Simulation summary

| Formula | Space group | Functional | Remark | ΔH_mix relative to RbCdIrCl₆ (P312) and RbCdIrBr₆ (P312) [meV atom⁻¹] |
|---|---|---|---|---|
| Br₄CdCl₂IrRb | C2, monoclinic | LAK | doubtful: it includes the strain energy of another functional's geometry | -2.471 |